Simulation summary

1. aqueous cleavage of the Si-Ge bond of Si(OSiH3)(GeH3)2-GeH3 (a cluster model of SiGe under its native oxide) by F⁻, 3 further explicit waters, etchant at 1 mol/L, associative path: PBE0-D3(BJ)/SMD//B3LYP-D4 (remark: this method missed its lab check) Gibbs energy of the reactant complex relative to the separated reactants (25 °C) 35.6 kJ/mol, Gibbs energy of the first transition state relative to the separated reactants (Si-F forms, 25 °C) 73.9 kJ/mol, Gibbs energy of the first intermediate relative to the separated reactants (adduct, 25 °C) 45.4 kJ/mol, Gibbs energy of the second intermediate relative to the separated reactants (with the bond broken and a new group on the center, 25 °C) 55.7 kJ/mol, Gibbs energy of the third transition state relative to the separated reactants (Si-O forms and H transfer, 25 °C) 72.9 kJ/mol, Gibbs energy of the product complex relative to the separated reactants (25 °C) -20.2 kJ/mol
2. aqueous cleavage of the Hf-O bond of Hf(OH)3-OAl(OH)2(H2O) (a cluster model of doped or mixed HfO2) by F⁻, 3 further explicit waters, etchant at 1 mol/L, a path on which the metal first binds the new group: r²SCAN-D4/SMD//B3LYP-D4 (remark: this method missed its lab check; includes the metal's uptake of water; the metal may hold too few waters; forms with a further bridge, which can be much lower, were left out) Gibbs energy of the reactant complex relative to the separated reactants (25 °C) -72.0 kJ/mol, Gibbs energy of the first transition state relative to the separated reactants (Hf-F forms, 25 °C) -34.1 kJ/mol, Gibbs energy of the intermediate relative to the separated reactants (with the bond whole and a new group other than water on the metal, 25 °C) -98.3 kJ/mol, Gibbs energy of the second transition state relative to the separated reactants (Hf-O breaks, 25 °C) -49.1 kJ/mol, Gibbs energy of the product complex relative to the separated reactants (25 °C) -89.5 kJ/mol
3. the aqueous cleavage of the Si-N bond of Si(NHSiH3)3-NH2 (a cluster model of silicon nitride) by water (helped by H3PO4), 3 further explicit waters, etchant at 1 mol/L, associative path: r²SCAN-D4/SMD//B3LYP-D4 (remark: this method missed its lab check) Gibbs energy of the reactant complex relative to the separated reactants (25 °C) -11.8 kJ/mol, Gibbs energy of the first transition state relative to the separated reactants (Si-O forms, 25 °C) 26.3 kJ/mol, Gibbs energy of the first intermediate relative to the separated reactants (adduct, 25 °C) -21.1 kJ/mol, Gibbs energy of the second transition state relative to the separated reactants (2 H transfers, 25 °C) -2.8 kJ/mol, Gibbs energy of the second intermediate relative to the separated reactants (adduct, 25 °C) -29.4 kJ/mol, Gibbs energy of the third transition state relative to the separated reactants (Si-O forms, 25 °C) 19.1 kJ/mol
4. the aqueous oxidation of the Ge-H bond of GeH(GeH3)2-H (a cluster model of germanium) by HO2⁻, 6 further explicit waters, etchant at 1 mol/L, one-step oxidation: LC-ωPBE-D3(BJ)/SMD//B3LYP-D4 (remark: this method missed its lab check) Gibbs energy of the reactant complex relative to the separated reactants (25 °C) 18.5 kJ/mol, Gibbs energy of the transition state relative to the separated reactants (Ge-O forms, H-O forms, Ge-H breaks and O-O breaks, 25 °C) 155.3 kJ/mol, Gibbs energy of the product complex relative to the separated reactants (25 °C) -333.1 kJ/mol
5. aqueous cleavage of the As-O bond of As(OH)2-OAs(OH)2 (a cluster model of the native oxide of a III-V compound of As) by HF, 3 further explicit waters, etchant at 1 mol/L, direct path with no adduct: PBE0-D3(BJ)/SMD//B3LYP-D4 (remark: this method missed its lab check) Gibbs energy of the reactant complex relative to the separated reactants (25 °C) 15.8 kJ/mol, Gibbs energy of the transition state relative to the separated reactants (As-F forms, As-O breaks and 4 H transfers, 25 °C) 71.0 kJ/mol, Gibbs energy of the product complex relative to the separated reactants (25 °C) 8.7 kJ/mol
6. oxidation of the Ge–Si bond in the SiGe cluster model Ge(SiH3)3-SiH3 by HO2⁻ in water, 3 further explicit waters, etchant at 1 mol/L, multistep oxidation: ωB97M-V/SMD//B3LYP-D4 (remark: this method missed its lab check) Gibbs energy of the reactant complex relative to the separated reactants (25 °C) 23.2 kJ/mol, Gibbs energy of the first intermediate relative to the separated reactants (with the bond whole, 25 °C) 2.1 kJ/mol, Gibbs energy of the second intermediate relative to the separated reactants (with the bond broken and nothing in its place, 25 °C) -4.3 kJ/mol, Gibbs energy of the third transition state relative to the separated reactants (Ge-O forms and O-O breaks, 25 °C) 28.9 kJ/mol, Gibbs energy of the product complex relative to the separated reactants (25 °C) -397.6 kJ/mol
7. aqueous cleavage of the Si-O bond of Si(OH)3-OH by water (helped by H3PO4), 3 further explicit waters, etchant at 1 mol/L, associative path: LC-ωPBE-D3(BJ)/SMD//B3LYP-D4 (remark: this method missed its lab check) Gibbs energy of the reactant complex relative to the separated reactants (25 °C) 26.8 kJ/mol, Gibbs energy of the first intermediate relative to the separated reactants (adduct, 25 °C) 77.4 kJ/mol, Gibbs energy of the second intermediate relative to the separated reactants (adduct, 25 °C) 68.2 kJ/mol, Gibbs energy of the product complex relative to the separated reactants (25 °C) 19.6 kJ/mol
8. the aqueous cleavage of the Si-O bond of Si(CH3)3-OSi(OH)3 (a cluster model of a silylated oxide or low-k film) by HCl, 3 further explicit waters, etchant at 1 mol/L, its parts already together, direct path with no adduct: ωB97M-V/C-PCM//B3LYP-D4 (remark: this method missed its lab check) Gibbs energy of the reactant complex relative to the separated reactants (25 °C) 15.2 kJ/mol, Gibbs energy of the transition state relative to the separated reactants (Si-Cl forms, Si-O breaks and H transfer, 25 °C) 91.5 kJ/mol, Gibbs energy of the product complex relative to the separated reactants (25 °C) 47.7 kJ/mol
9. aqueous cleavage of the Ga-O bond of [Ga(OH)3-OSi(OH)3]⁻ (a cluster model of a silicate of Ga) by water, 3 further explicit waters, in pure water, hydrolysis: PBE0-D3(BJ)/SMD//B3LYP-D4 (remark: this method missed its lab check; includes the metal's uptake of water; the metal may hold too few waters; forms with a further bridge, which can be much lower, were left out) Gibbs energy of the reactant complex relative to the separated reactants (25 °C) -6.6 kJ/mol, Gibbs energy of the transition state relative to the separated reactants (Ga-O breaks, 25 °C) 66.2 kJ/mol, Gibbs energy of the product complex relative to the separated reactants (25 °C) 2.2 kJ/mol
10. aqueous reaction of water with the SiCN model cluster Si(CH3)3-NHSiH3 that breaks the Si–N bond, 3 further explicit waters, in pure water, direct path with no adduct: LC-ωPBE-D3(BJ)/SMD//B3LYP-D4 (remark: this method missed its lab check) Gibbs energy of the reactant complex relative to the separated reactants (25 °C) 18.4 kJ/mol, Gibbs energy of the transition state relative to the separated reactants (Si-O forms, Si-N breaks and H transfer, 25 °C) 121.2 kJ/mol, Gibbs energy of the product complex relative to the separated reactants (25 °C) -11.8 kJ/mol
11. the aqueous cleavage of the Ge-Si bond of Ge(SiH3)(OH)2-SiH3 (a cluster model of SiGe) by HF2⁻, 4 further explicit waters, etchant at 1 mol/L, direct path with no adduct: r²SCAN-D4/SMD//B3LYP-D4 (remark: this method missed its lab check) Gibbs energy of the reactant complex relative to the separated reactants (25 °C) 3.0 kJ/mol, Gibbs energy of the first transition state relative to the separated reactants (Ge-F forms and Ge-Si breaks, 25 °C) 126.1 kJ/mol, Gibbs energy of the intermediate relative to the separated reactants (with the bond broken and a new group on the center, 25 °C) 114.5 kJ/mol, Gibbs energy of the second transition state relative to the separated reactants (2 H transfers, 25 °C) 111.2 kJ/mol, Gibbs energy of the product complex relative to the separated reactants (25 °C) -22.1 kJ/mol
12. breaking of the Si-C bond by H2O attack on SiF3-CH3 (a molecular model of low-k organosilicate) in aqueous media, 1 further explicit water, in pure water, associative path: ωB97M-V/C-PCM//B3LYP-D4 (remark: this method missed its lab check) Gibbs energy of the reactant complex relative to the separated reactants (25 °C) 23.3 kJ/mol, Gibbs energy of the first transition state relative to the separated reactants (2 Si-O bonds form, 25 °C) 66.7 kJ/mol, Gibbs energy of the intermediate relative to the separated reactants (adduct, 25 °C) 65.7 kJ/mol, Gibbs energy of the second transition state relative to the separated reactants (Si-C breaks and H transfer, 25 °C) 184.9 kJ/mol, Gibbs energy of the product complex relative to the separated reactants (25 °C) -65.6 kJ/mol